Calculated properties

- orthorhombic Cd₂OS (110) [#36], d_slab = 7.0 Å: r2SCAN+SOC (remark: doubtful: the cells may differ in a second way, such as a distortion that only some of them made, so their differences needn't come from the stated change) conduction band minimum below the vacuum level 4.52 eV
- rhombohedral NiCuAl₃ (112̄0) [#160], d_slab = 6.9 Å: r2SCAN+rVV10 work function 4.39 eV